DFT results

a BeSiN₂ (120)/BaAgP (101̄2) junction was studied in r2SCAN+rVV10 with HSE06 band edges, where its valence band offset of BeSiN₂ with respect to BaAgP equals -2.71 eV and its conduction band offset of BeSiN₂ with respect to BaAgP equals 3.05 eV.
Ti₂C (100) with an Al (100) overlayer was studied in r2SCAN+rVV10, where its ideal work of separation equals 2.85 J/m^2, its minimum distance across the interface d_min equals 2.04 angstrom and its work function difference (Al minus Ti₂C) equals 0.54 eV.
InAs/Al0.3125Ga0.6875As0.125Sb0.875 on InAs0.6875P0.3125(001) was studied in HSE06 + SOC, where its conduction band offset of Al₀.₃₁₂₅Ga₀.₆₈₇₅As₀.₁₂₅Sb₀.₈₇₅ with respect to InAs equals 1.107 eV, its valence band offset of InAs with respect to Al₀.₃₁₂₅Ga₀.₆₈₇₅As₀.₁₂₅Sb₀.₈₇₅ equals -0.427 eV, its computed bandgap of InAs equals 0.310 eV and its computed bandgap of Al₀.₃₁₂₅Ga₀.₆₈₇₅As₀.₁₂₅Sb₀.₈₇₅ equals 0.989 eV.
a ZnSiAs₂ (110)/CuAlSe₂ (110) junction was studied in r2SCAN+rVV10 with HSE06 band edges (remark: not checked against measurements), where its valence band offset of ZnSiAs₂ with respect to CuAlSe₂ equals 0.64 eV and its conduction band offset of ZnSiAs₂ with respect to CuAlSe₂ equals 0.02 eV.
Within r2SCAN+rVV10, trigonal Pr₂O₃ (0001) with a Ti₂AlN (0001) overlayer (remark: this method failed a lab check: work of separation) is found to have an ideal work of separation of 2.45 J/m^2.
a Bi₃Se₄ (0001)/WSe₂ (0001) Schottky contact was studied in r2SCAN+rVV10 with HSE06 band edges (remark: this method failed a lab check: a barrier's change between two metals on one substrate), where its Schottky barrier Φn equals 1.05 eV and its Schottky barrier Φp equals 0.37 eV.
Mg₂Sn (111) with a LaS (100) overlayer was studied in r2SCAN+rVV10 (remark: this method failed a lab check: work of separation), where its ideal work of separation equals 0.98 J/m^2.
Within r2SCAN, C54-TiSi₂(311) contact on Si(111) with Al_Si at the interface (1.3×10¹⁴/cm²) (remark: an idealized interface; this method failed its lab check) is found to have an n-SBH shift relative to the undoped interface of 0.11 eV.
a NaF (100)/Si (111) junction was studied in r2SCAN+rVV10 with HSE06 band edges, where its valence band offset of NaF with respect to Si equals -5.85 eV and its conduction band offset of NaF with respect to Si equals 1.87 eV.
Within r2SCAN+rVV10, Si₂N₂O (100) with a LaCd (111) overlayer is found to have a minimum distance across the interface d_min of 2.38 angstrom.
Within r2SCAN+rVV10 with HSE06 band edges, the Ta₂Se–1L SnSe₂ interface (remark: this method failed a lab check: a barrier's change between two contacts, against spectra) is found to have a Schottky barrier Φn of 0.125 eV and a Schottky barrier Φp of 1.31 eV.
a SrN₂O₆ (100)/Ag₂O₃ (010) junction was studied in r2SCAN+rVV10 with HSE06 band edges, where its valence band offset of SrN₂O₆ with respect to Ag₂O₃ equals -0.71 eV and its conduction band offset of SrN₂O₆ with respect to Ag₂O₃ equals 3.37 eV.
a NdN (100)/SrMg₂As₂ (0001) junction was studied in r2SCAN+rVV10 with HSE06 band edges (remark: 4f levels left out), where its valence band offset of NdN with respect to SrMg₂As₂ equals -0.74 eV and its conduction band offset of NdN with respect to SrMg₂As₂ equals -2.11 eV.
Ge(001)/NiGe(001) heterointerface with Te atoms occupying Ge sites (1.03×10¹⁴/cm²) was studied in HSE06 (remark: the contact is strongly strained; the reference site may not be converged; an idealized interface; the same calculation in r2SCAN failed its lab check), where its ΔE_seg (bulk Ge → interface) equals -2.56 eV, its impurity segregation energy (interface minus bulk NiGe) equals -1.28 eV and its relative solute energy in bulk NiGe (solute in bulk Ge taken as zero) equals -1.28 eV.
a-Si₀.₉Sc₀.₁O₁.₉₅/Si was studied in dielectric-dependent PBE0 (remark: a learned potential made the glass; this method failed its lab check), where its computed energy gap of the insulator equals 9.126 eV.
Ag₂SeO₄ (001) with an YPt₂ (111) overlayer was studied in r2SCAN+rVV10, where its minimum distance across the interface d_min equals 2.09 angstrom and its interfacial dipole energy equals -1.54 eV.
I-42d MgGeAs2(001) on I-42d MgSiAs2(001), fit 2 was studied in r2SCAN+rVV10 with HSE06 band edges (remark: not checked against measurements), where its valence band offset of MgGeAs₂ with respect to MgSiAs₂ equals 0.19 eV and its conduction band offset of MgGeAs₂ with respect to MgSiAs₂ equals -0.05 eV.
I41md TaP(101) on Ia-3 La2O3(110) was studied in r2SCAN+rVV10 with HSE06 band edges (remark: this method failed a lab check: a barrier's change between two metals on one substrate), where its Schottky barrier Φn equals 1.94 eV and its Schottky barrier Φp equals 2.97 eV.
Within r2SCAN with HSE06 band edges, Ti₃Pd₅ on diamond (100) (remark: this method failed its lab check) is found to have a Schottky barrier Φn of 3.63 eV and a Schottky barrier Φp of 1.66 eV.
Within r2SCAN+rVV10, the YOF (0001)/Al₃Sc (111) interface (remark: this method failed a lab check: a work of adhesion's change between two substrates) is found to have an ideal work of separation of 0.47 J/m^2, an interfacial work of adhesion (bounded above by 2γ of the metal) of 0.47 J/m^2 and a contact angle θ of 133 deg.
Within r2SCAN+rVV10, the baddeleyite-type ZrO₂ (001)/Sr (001) interface (remark: this method failed its lab check) is found to have an ideal work of separation of 1.36 J/m^2, an interfacial work of adhesion (bounded above by 2γ of the metal) of 0.84 J/m^2 and a contact angle θ of 0 deg.
Within r2SCAN with HSE06 band edges, YSi on Si (100), with segregated Au (remark: this method failed its lab check) is found to have a Schottky barrier Φn of 0.42 eV and a Schottky barrier Φp of 0.70 eV.
Within r2SCAN+rVV10, TbTe (100) with a Mo₃Si (100) overlayer is found to have an ideal work of separation of 1.84 J/m^2, a minimum distance across the interface d_min of 2.77 angstrom and a work function difference (Mo₃Si minus TbTe) of 0.78 eV.
amorphous Nd0.5Zr0.5O1.5N0.17 on GaN was studied in r2SCAN with hybrid band edges (remark: a learned potential made the glass; 4f levels left out), where its valence-edge offset (hole barrier) equals 0.153 eV.